First-principles data

Within MACE-MPA-0 (machine-learned potential), ordered Zr0.5Ti0.5O2 (#119) is found to have an atomic volume of 13.4 Å^3/atom.

The (110) face of chalcopyrite zinc tin arsenide (#122) (6.2 Å film) was studied in r2SCAN meta-GGA, where its avg. NN distance rNN equals 2.488 Å, its slab thickness d between the centres of the outermost atoms equals 4.636 Å and its shortest interatomic distance equals 2.427 Å.

Within PET-OMAD-S (machine-learned potential), the (11-20) surface of La2Al2I (P63/mmc) (4.4 Å film) is found to have a γ_surf of 0.77 J/m².

The (11-20) face of AlB2-type titanium diboride (7.5 Å film) was studied in DFT (PBE) (remark: doubtful: it includes the strain energy of another functional's geometry), where its γ_surf equals 4.04 J/m².

Ca2Ta2O7 (Fd-3m) was studied in SCAN (remark: doubtful: it includes the strain energy of another functional's geometry), where its E_form equals -3.34 eV/atom.

The (110) surface of zinc-blende CdTe (F-43m) (11.7 Å film) was studied in revPBE+D3(BJ), where its E_vac − E_VBM equals 5.20 eV. In the lab, it shows an ionisation energy of 5.78 eV ((110) face, photothreshold).

Within r2SCAN meta-GGA, the (100) face of AgCu2Sn (#31) (8.9 Å film) is found to have a near-Fermi-level density of states (DOS, window half-width ≈ 0.2 eV) of 0.283 states/eV per atom.

Hf on the Sc site (Hf_Sc) in MgAgAs-type ScAuSn (1 in 8) was studied in DFT (PBE), where its unit-cell edge length a equals 6.510 Å, its mean dopant-site bond length (CN = 4) equals 2.797 Å and its change in cell volume per atom equals -0.082 %.

Within DFT (PBEsol), the (11-20) face of InGa4As4Sb (#160) (8.3 Å film) is found to have a conduction band minimum below the vacuum level of 4.01 eV.

Within LAK, a neutral Ti vacancy (V_Ti) (next to 6 N) in Ti2NbCN2 (#156) (24-atom cell) is found to have a near-Fermi-level density of states (DOS, window half-width ≈ 0.4 eV) of 0.323 states/eV per atom.

Within DFT (PBE), HfZrTi2Ge4Si4 (C2) is found to have a near-Fermi-level density of states (DOS, window half-width ≈ 0.4 eV) of 0.356 states/eV per atom and an energy relative to the composition-weighted average of HfTiGe2Si2 and ZrTiGe2Si2 in their C2 forms of -0.012 meV atom⁻¹.

Within PBE+D3(BJ), In3Al2GaS3Se3 (#8) is found to have a hole conductivity effective mass (directional harmonic mean) of 0.332 m0 and an energy relative to the composition-weighted average of InGaSSe and InAlSSe in their P3m1 forms of -2.821 meV atom⁻¹.